A (100) slab of monoclinic Fe-Pt-Ni compound Fe3PtNi2 (C2/m) (11.5 Å film) was studied in DFT (PBEsol), where its net magnetic moment μ equals 1.6 μB/atom.